Calculated properties

[ωB97M-V/SMD//B3LYP-D4] SiH₂(GeH₃)-H + OH⁻ (aqueous Si-H cleavage, SiGe cluster model), plus 3 explicit H2O, etchant conc. 1 M, proceeding associatively (remark: this method missed its lab check): gas-phase electronic contribution to the activation free energy at 25 °C = -44.4 kJ mol⁻¹, implicit solvation contribution to the free energy barrier at 25 °C = 54.1 kJ mol⁻¹, ΔZPE‡ at 25 °C = 6.5 kJ mol⁻¹, finite-temperature enthalpy correction to the Gibbs free energy barrier (without ZPVE) at 25 °C = -3.0 kJ mol⁻¹, -TΔS term in the Gibbs free energy barrier at 25 °C = 54.6 kJ mol⁻¹
[ωB97M-V/SMD//B3LYP-D4] the aqueous cleavage of the Sn-N bond of Sn(OH)3-NHSn(OH)3 (a cluster model of the oxidised surface of a nitride of Sn) by HF with H3O⁺, 3 further explicit waters, etchant at 1 mol/L, its parts already together, a path on which the metal first binds the new group (remark: this method missed its lab check; the metal has fewer neighbors than in many solids, so may react far more easily than its film; the metal may hold too few waters; ωB97M-V's barriers on metals are below measured ones; forms with a further bridge, which can be much lower, were left out): gas-phase electronic contribution to the activation free energy at 25 °C = 94.4 kJ mol⁻¹, implicit solvation contribution to the free energy barrier at 25 °C = -11.4 kJ mol⁻¹, ΔZPE‡ at 25 °C = -2.2 kJ mol⁻¹, finite-temperature enthalpy correction to the Gibbs free energy barrier (without ZPVE) at 25 °C = -1.4 kJ mol⁻¹, -TΔS term in the Gibbs free energy barrier at 25 °C = 1.9 kJ mol⁻¹
[ωB97M-V/SMD//B3LYP-D4] the aqueous cleavage of the Si-Si bond of Si(SiH3)(OH)2-SiH3 (a cluster model of silicon) by HF2⁻, 3 further explicit waters, etchant at 1 mol/L, associative path (remark: this method missed its lab check): gas-phase electronic contribution to the activation free energy at 25 °C = -114.6 kJ mol⁻¹, implicit solvation contribution to the free energy barrier at 25 °C = 95.6 kJ mol⁻¹, ΔZPE‡ at 25 °C = 10.2 kJ mol⁻¹, finite-temperature enthalpy correction to the Gibbs free energy barrier (without ZPVE) at 25 °C = -1.9 kJ mol⁻¹, -TΔS term in the Gibbs free energy barrier at 25 °C = 57.6 kJ mol⁻¹
[ωB97M-V/SMD//B3LYP-D4] aqueous-phase Si–O bond cleavage by H2O in a Si(CH₃)₂(OH)-OSiH₃ cluster model of low-k organosilicate glass, pure water, 3 explicit water molecules added, via the associative pathway (remark: this method missed its lab check): gas-phase electronic contribution to the activation free energy at 25 °C = 59.4 kJ mol⁻¹, implicit solvation contribution to the free energy barrier at 25 °C = 10.1 kJ mol⁻¹, ΔZPE‡ at 25 °C = 10.6 kJ mol⁻¹, finite-temperature enthalpy correction to the Gibbs free energy barrier (without ZPVE) at 25 °C = -4.2 kJ mol⁻¹, -TΔS term in the Gibbs free energy barrier at 25 °C = 53.4 kJ mol⁻¹
[ωB97M-V/SMD//B3LYP-D4] aqueous SiH₃-NHSiH₃ + OH⁻ reaction (Si–N cleavage, cluster model of hydrogen-rich nitride or polysilazane), plus 3 explicit H2O, etchant conc. 1 M, proceeding associatively (remark: this method missed its lab check; ωB97M-V's Si-N barriers are far below those from measured etch rates): gas-phase electronic contribution to the activation free energy at 25 °C = -81.2 kJ mol⁻¹, implicit solvation contribution to the free energy barrier at 25 °C = 60.5 kJ mol⁻¹, ΔZPE‡ at 25 °C = 10.6 kJ mol⁻¹, finite-temperature enthalpy correction to the Gibbs free energy barrier (without ZPVE) at 25 °C = -3.0 kJ mol⁻¹, -TΔS term in the Gibbs free energy barrier at 25 °C = 56.0 kJ mol⁻¹
[ωB97M-V/SMD//B3LYP-D4] the aqueous oxidation of the Si-C bond of Si(OH)3-CH2SiH3 (a cluster model of SiC or SiCO) by H2O2 with F⁻, 3 further explicit waters, etchant at 1 mol/L, its parts already together, multistep oxidation (remark: this method missed its lab check): gas-phase electronic contribution to the activation free energy at 25 °C = 11.7 kJ mol⁻¹, implicit solvation contribution to the free energy barrier at 25 °C = 83.4 kJ mol⁻¹, ΔZPE‡ at 25 °C = 4.0 kJ mol⁻¹, finite-temperature enthalpy correction to the Gibbs free energy barrier (without ZPVE) at 25 °C = -3.3 kJ mol⁻¹, -TΔS term in the Gibbs free energy barrier at 25 °C = 61.0 kJ mol⁻¹
[ωB97M-V/SMD//B3LYP-D4] aq. H₂O₂ oxidation of SiH(GeH₃)(SiH₃)-GeH₃ (Si-Ge bond, SiGe cluster model), 3 extra explicit H2O, [etchant] = 1 M, multistep oxidation pathway (remark: this method missed its lab check; ωB97M-V's barriers for Ge and SiGe are far above those from measured etch rates): gas-phase electronic contribution to the activation free energy at 25 °C = 63.7 kJ mol⁻¹, implicit solvation contribution to the free energy barrier at 25 °C = 21.0 kJ mol⁻¹, ΔZPE‡ at 25 °C = -2.0 kJ mol⁻¹, finite-temperature enthalpy correction to the Gibbs free energy barrier (without ZPVE) at 25 °C = -2.5 kJ mol⁻¹, -TΔS term in the Gibbs free energy barrier at 25 °C = 59.6 kJ mol⁻¹
[ωB97M-V/SMD//B3LYP-D4] F⁻ attack on a Ge(SiH₃)(OH)₂-SiH₃ cluster representing SiGe with Ge–Si bond rupture in aqueous medium, 1 M etchant, +6 explicit H2O, direct reaction, no adduct formed (remark: this method missed its lab check; ωB97M-V's barriers for Ge and SiGe are far above those from measured etch rates): gas-phase electronic contribution to the activation free energy at 25 °C = -9.0 kJ mol⁻¹, implicit solvation contribution to the free energy barrier at 25 °C = 72.4 kJ mol⁻¹, ΔZPE‡ at 25 °C = 2.2 kJ mol⁻¹, finite-temperature enthalpy correction to the Gibbs free energy barrier (without ZPVE) at 25 °C = 0.5 kJ mol⁻¹, -TΔS term in the Gibbs free energy barrier at 25 °C = 53.8 kJ mol⁻¹
[ωB97M-V/SMD//B3LYP-D4] H₃PO₄-promoted aqueous-phase hydrolysis of the B-O linkage in the B(OH)₂-OB(OH)₂ cluster representing B₂O₃, plus 3 explicit H2O, etchant conc. 1 M, proceeding associatively (remark: this method missed its lab check): gas-phase electronic contribution to the activation free energy at 25 °C = -46.0 kJ mol⁻¹, implicit solvation contribution to the free energy barrier at 25 °C = 43.2 kJ mol⁻¹, ΔZPE‡ at 25 °C = -9.2 kJ mol⁻¹, finite-temperature enthalpy correction to the Gibbs free energy barrier (without ZPVE) at 25 °C = -2.2 kJ mol⁻¹, -TΔS term in the Gibbs free energy barrier at 25 °C = 58.2 kJ mol⁻¹
[ωB97M-V/SMD//B3LYP-D4] Si–Ge bond cleavage in SiH(GeH₃)(SiH₃)-GeH₃ (a cluster model of SiGe) by HF in aqueous solution, plus 3 explicit H2O, etchant conc. 1 M, proceeding associatively (remark: this method missed its lab check; ωB97M-V's barriers for Ge and SiGe are far above those from measured etch rates): gas-phase electronic contribution to the activation free energy at 25 °C = 122.6 kJ mol⁻¹, implicit solvation contribution to the free energy barrier at 25 °C = -62.2 kJ mol⁻¹, ΔZPE‡ at 25 °C = -3.2 kJ mol⁻¹, finite-temperature enthalpy correction to the Gibbs free energy barrier (without ZPVE) at 25 °C = 3.5 kJ mol⁻¹, -TΔS term in the Gibbs free energy barrier at 25 °C = 43.3 kJ mol⁻¹
[ωB97M-V/SMD//B3LYP-D4] the aqueous oxidation of the Si-Si bond of Si(OH)3-SiH3 (a cluster model of silicon) by peracetic acid with HF, 3 further explicit waters, etchant at 1 mol/L, its parts already together, multistep oxidation (remark: this method missed its lab check): gas-phase electronic contribution to the activation free energy at 25 °C = 0.1 kJ mol⁻¹, implicit solvation contribution to the free energy barrier at 25 °C = 20.2 kJ mol⁻¹, ΔZPE‡ at 25 °C = 3.7 kJ mol⁻¹, finite-temperature enthalpy correction to the Gibbs free energy barrier (without ZPVE) at 25 °C = -4.2 kJ mol⁻¹, -TΔS term in the Gibbs free energy barrier at 25 °C = 61.8 kJ mol⁻¹
[ωB97M-V/SMD//B3LYP-D4] aqueous cleavage of the Si-O bond of Si(CH2SiH3)(OH)2-OSiH3 (a cluster model of a low-k film or a silane's monolayer) by HF2⁻, plus 3 explicit H2O, etchant conc. 1 M, proceeding associatively (remark: this method missed its lab check; a lower path may exist): gas-phase electronic contribution to the activation free energy at 25 °C = -8.0 kJ mol⁻¹, implicit solvation contribution to the free energy barrier at 25 °C = 26.5 kJ mol⁻¹, ΔZPE‡ at 25 °C = 2.4 kJ mol⁻¹, finite-temperature enthalpy correction to the Gibbs free energy barrier (without ZPVE) at 25 °C = -3.1 kJ mol⁻¹, -TΔS term in the Gibbs free energy barrier at 25 °C = 60.4 kJ mol⁻¹
[ωB97M-V/SMD//B3LYP-D4] H₃PO₄-induced splitting of the Si–N bond in a water-solvated silicon nitride cluster (Si(OH)₃-NHSiH₃), plus 3 explicit H2O, etchant conc. 1 M, proceeding associatively (remark: this method missed its lab check; ωB97M-V's Si-N barriers are far below those from measured etch rates): gas-phase electronic contribution to the activation free energy at 25 °C = -66.8 kJ mol⁻¹, implicit solvation contribution to the free energy barrier at 25 °C = 30.3 kJ mol⁻¹, ΔZPE‡ at 25 °C = 17.4 kJ mol⁻¹, finite-temperature enthalpy correction to the Gibbs free energy barrier (without ZPVE) at 25 °C = -6.5 kJ mol⁻¹, -TΔS term in the Gibbs free energy barrier at 25 °C = 68.2 kJ mol⁻¹
[ωB97M-V/SMD//B3LYP-D4] wet-chemical Si-Si bond oxidation by aqueous peracetic acid in a Si(SiH₃)F₂-SiH₃ cluster representing silicon, 3 extra explicit H2O, [etchant] = 1 M, multistep oxidation pathway (remark: this method missed its lab check): gas-phase electronic contribution to the activation free energy at 25 °C = 67.2 kJ mol⁻¹, implicit solvation contribution to the free energy barrier at 25 °C = -63.1 kJ mol⁻¹, ΔZPE‡ at 25 °C = 0.3 kJ mol⁻¹, finite-temperature enthalpy correction to the Gibbs free energy barrier (without ZPVE) at 25 °C = -0.8 kJ mol⁻¹, -TΔS term in the Gibbs free energy barrier at 25 °C = 54.6 kJ mol⁻¹
[ωB97M-V/SMD//B3LYP-D4] the aqueous cleavage of the Si-O bond of Si(OH)2-O in the ring Si(OH)2O(SiH2O)3 (a cluster model of SiO2) by HF with H3O⁺, 3 further explicit waters, etchant at 1 mol/L, its parts already together, associative path (remark: this method missed its lab check): gas-phase electronic contribution to the activation free energy at 25 °C = -27.9 kJ mol⁻¹, implicit solvation contribution to the free energy barrier at 25 °C = 10.5 kJ mol⁻¹, ΔZPE‡ at 25 °C = 16.3 kJ mol⁻¹, finite-temperature enthalpy correction to the Gibbs free energy barrier (without ZPVE) at 25 °C = -2.3 kJ mol⁻¹, -TΔS term in the Gibbs free energy barrier at 25 °C = 62.6 kJ mol⁻¹
[ωB97M-V/SMD//B3LYP-D4] aqueous reaction Si(NH₂)₂F-NHSiH₃ + HF₂⁻ (Si–N scission, SiN_x cluster model), 1 further explicit water, etchant at 1 mol/L, associative path (remark: this method missed its lab check; probably overstates the barrier, as another protonated group would leave first; with so few waters the separated reactants lie too high, so the etchant seems too reactive; ωB97M-V's Si-N barriers are far below those from measured etch rates): gas-phase electronic contribution to the activation free energy at 25 °C = 38.7 kJ mol⁻¹, implicit solvation contribution to the free energy barrier at 25 °C = 13.2 kJ mol⁻¹, ΔZPE‡ at 25 °C = -8.2 kJ mol⁻¹, finite-temperature enthalpy correction to the Gibbs free energy barrier (without ZPVE) at 25 °C = -3.2 kJ mol⁻¹, -TΔS term in the Gibbs free energy barrier at 25 °C = 7.3 kJ mol⁻¹